Computed values

According to r²SCAN+rVV10 with HSE06 band edges, tetragonal BaAu2O4(100) covered by rhombohedral RbTbSe2(10-11) (remark: 4f levels left out) has a valence offset (film less substrate) of 0.846 eV and a conduction offset (film less substrate) of 0.379 eV.